- Mg$_{4}$CuGa (space group I422): DFT (r2SCAN) reflectance at 589 nm 79.82 %, refractive index at 589 nm 1.661, extinction coefficient at 589 nm 5.084, refractive index at 193 nm 0.341, extinction coefficient at 193 nm 1.687
- GaIn$_{3}$As$_{2}$Sb$_{2}$ (space group Pm): rev-vdW-DF2 reflectance at 589 nm 45.05 %, refractive index at 589 nm 4.545, extinction coefficient at 589 nm 1.529, refractive index at 193 nm 0.813, extinction coefficient at 193 nm 2.100
- Zr$_{4}$Ru (space group R$\bar{3}$m), on the lattice of Ti4Ru: DFT (PBEsol) reflectance at 589 nm 68.22 %, refractive index at 589 nm 3.363, extinction coefficient at 589 nm 4.826, refractive index at 193 nm 1.298, extinction coefficient at 193 nm 2.890
- 4H-germanium (space group P6$_{3}$/mmc), +1.5% shear strain between [11-20] and [1-100]: DFT (r2SCAN) (remark: doubtful: the k-mesh, or the interpolation on it, may be too coarse) reflectance at 589 nm 45.92 %, refractive index at 589 nm 4.908; vs experimental value: unstrained Ge (Fd-3m): refractive index 4.0032 (infrared material)
- CoNiAl$_{2}$ (space group Amm2): DFT (PBEsol) reflectance at 589 nm 40.61 %, refractive index at 589 nm 2.547, extinction coefficient at 589 nm 2.138, refractive index at 193 nm 1.547, extinction coefficient at 193 nm 2.546
- MoBO4 (space group I-4): DFT (PBEsol) reflectance at 589 nm 14.60 %, refractive index at 589 nm 2.123, extinction coefficient at 589 nm 0.438, refractive index at 193 nm 1.609, extinction coefficient at 193 nm 1.306
- orthorhombic ordered HfS0.5Se0.5Te (space group Pmm2, #25): DFT (PBEsol) reflectance at 589 nm 39.75 %, refractive index at 193 nm 1.964
- YAu$_{4}$Li$_{2}$ (space group I4/mmm), on the lattice of YAu4Ag2: DFT (PBEsol) reflectance at 589 nm 56.30 %, refractive index at 589 nm 2.380, extinction coefficient at 589 nm 3.218, refractive index at 193 nm 0.808, extinction coefficient at 193 nm 1.661
- MgLi$_{2}$SiS$_{4}$ (space group Aem2): DFT (PBEsol) reflectance at 589 nm 16.96 %, refractive index at 589 nm 2.391, refractive index at 193 nm 2.200, extinction coefficient at 193 nm 1.353
- YCoIn$_{5}$ (space group P4/mmm), +2.4% uniaxial strain along [001]: DFT (r2SCAN) reflectance at 589 nm 65.10 %, refractive index at 589 nm 3.908, extinction coefficient at 589 nm 4.550, refractive index at 193 nm 0.797, extinction coefficient at 193 nm 2.264
- Sc$_{2}$Ag (space group I4/mmm): MS1 reflectance at 589 nm 51.10 %, refractive index at 589 nm 1.774, extinction coefficient at 589 nm 2.611, refractive index at 193 nm 2.154, extinction coefficient at 193 nm 1.723
- In$_{2}$B$_{2}$Al$_{3}$As$_{7}$ (space group R3m): DFT (r2SCAN) reflectance at 589 nm 33.01 %, refractive index at 589 nm 3.637, extinction coefficient at 589 nm 0.462, refractive index at 193 nm 1.384, extinction coefficient at 193 nm 2.702
- NbMo$_{2}$CrN$_{4}$ (space group P3m1), on the lattice of HfMo2CrN4: DFT (PBEsol) reflectance at 589 nm 57.48 %, refractive index at 589 nm 2.825, extinction coefficient at 589 nm 3.456, refractive index at 193 nm 2.334, extinction coefficient at 193 nm 1.830
- Ag$_{2}$HgGeSe$_{4}$ (space group Pmn2$_{1}$): DFT (r2SCAN) reflectance at 589 nm 29.30 %, refractive index at 589 nm 3.229, extinction coefficient at 589 nm 0.619, refractive index at 193 nm 2.133, extinction coefficient at 193 nm 1.725
- trigonal ReTa2S2Se4 (space group P3m1, No. 156): DFT (r2SCAN) reflectance at 589 nm 28.16 %, refractive index at 589 nm 3.080, extinction coefficient at 589 nm 0.709, refractive index at 193 nm 2.140, extinction coefficient at 193 nm 2.081
- Nb$_{3}$CuFe$_{2}$ (space group P4/mmm): DFT (PBEsol) (remark: doubtful: it relaxed to a cell whose proportions differ from the given one's by over 8%) reflectance at 589 nm 56.47 %, refractive index at 589 nm 3.485, extinction coefficient at 589 nm 3.451, refractive index at 193 nm 1.046, extinction coefficient at 193 nm 2.432
- Hf$_{3}$In$_{2}$ (space group R$\bar{3}$m), at 1 GPa: DFT (r2SCAN) reflectance at 589 nm 50.49 %, refractive index at 589 nm 3.469, extinction coefficient at 589 nm 2.838, refractive index at 193 nm 1.404, extinction coefficient at 193 nm 2.276
- rhombohedral graphite (C) (space group R-3m), -0.5% uniaxial strain along [11-20]: r2SCAN+rVV10 reflectance at 589 nm 27.36 %, refractive index at 589 nm 2.533, extinction coefficient at 589 nm 1.211, refractive index at 193 nm 0.833, extinction coefficient at 193 nm 0.646; vs experimental value: unstrained C (diamond, Fd-3m): refractive index 2.417 (visible light)
- W$_{2}$AlInS$_{8}$ (space group Cm): DFT (PBEsol) reflectance at 589 nm 40.76 %, refractive index at 589 nm 2.988, extinction coefficient at 589 nm 2.067, refractive index at 193 nm 2.265, extinction coefficient at 193 nm 2.065
- CuAu-ordered copper gallium ditelluride: WC reflectance at 589 nm 32.80 %, refractive index at 589 nm 3.393, extinction coefficient at 589 nm 0.948, refractive index at 193 nm 1.323, extinction coefficient at 193 nm 2.369; vs experimental value: CuGaTe2 (I-42d): refractive index 2.83 (at 2480 nm)
- GeSi$_{5}$C$_{5}$Sn (space group Pmm2): DFT (PBEsol) reflectance at 589 nm 21.27 %, refractive index at 589 nm 2.642, extinction coefficient at 589 nm 0.397, refractive index at 193 nm 2.434, extinction coefficient at 193 nm 2.501
- ZrNbGe$_{2}$ (space group P$\bar{6}$m2), at 5 GPa: v2-sregTM reflectance at 589 nm 44.63 %, refractive index at 589 nm 3.268, extinction coefficient at 589 nm 2.322, refractive index at 193 nm 2.133, extinction coefficient at 193 nm 2.011
- AgZn$_{2}$GaO$_{4}$ (space group Ama2): hybrid DFT (HSE06) reflectance at 589 nm 13.49 %, refractive index at 589 nm 2.098, extinction coefficient at 589 nm 0.322, refractive index at 193 nm 1.991, extinction coefficient at 193 nm 0.445
- Mg2Y3 (space group P4/mmm), at 6 GPa: optPBE-vdW reflectance at 589 nm 56.52 %, extinction coefficient at 589 nm 3.386, extinction coefficient at 193 nm 1.740
- Sc$_{2}$Cu (space group I4/mmm): DFT (r2SCAN) reflectance at 589 nm 54.39 %, refractive index at 589 nm 1.642, extinction coefficient at 589 nm 2.724, refractive index at 193 nm 1.318, extinction coefficient at 193 nm 1.641
- Fe$_{6}$CoMn$_{2}$Ni$_{3}$ (space group P4mm): DFT (PBEsol) (remark: doubtful) reflectance at 589 nm 68.55 %, refractive index at 589 nm 3.245, extinction coefficient at 589 nm 4.822, refractive index at 193 nm 1.284, extinction coefficient at 193 nm 1.935
- Hf$_{2}$Co$_{3}$Si$_{4}$ (space group P$\bar{3}$m1): N12 reflectance at 589 nm 49.40 %, refractive index at 589 nm 3.121, extinction coefficient at 589 nm 2.773, refractive index at 193 nm 1.621, extinction coefficient at 193 nm 2.896
- mercury(II) sulfide (HgS) (space group R3m): DFT (r2SCAN) reflectance at 589 nm 25.71 %, refractive index at 589 nm 2.903, extinction coefficient at 589 nm 0.632, refractive index at 193 nm 2.082, extinction coefficient at 193 nm 1.360; vs experimental value: HgS (cinnabar): refractive index 2.905 (at 589 nm, birefringent crystal)
- manganese ditelluride (MnTe$_{2}$) (space group Cmce): rev-vdW-DF2 reflectance at 589 nm 48.41 %, refractive index at 589 nm 2.988, extinction coefficient at 589 nm 2.695, refractive index at 193 nm 1.666, extinction coefficient at 193 nm 1.516
- MnAu5 (space group Pmmn), spins alternating (010) planes: DFT (PBEsol) reflectance at 589 nm 70.95 %, refractive index at 589 nm 1.830, extinction coefficient at 589 nm 4.145, refractive index at 193 nm 1.519, extinction coefficient at 193 nm 1.469
- WV$_{2}$C (space group Cmcm): MS-B86bl reflectance at 589 nm 58.35 %, refractive index at 589 nm 3.791, extinction coefficient at 589 nm 3.668, refractive index at 193 nm 1.770, extinction coefficient at 193 nm 2.530
- Mo2Al3 (space group I4/mmm): TM reflectance at 589 nm 56.70 %, refractive index at 589 nm 2.936, extinction coefficient at 589 nm 3.411, refractive index at 193 nm 1.734, extinction coefficient at 193 nm 3.017